At the LDA level, KBiSeTe(11-20) surface (R3m, #160) (10.9 Å film) shows a theoretical minimum vertical band gap of 1.073 eV.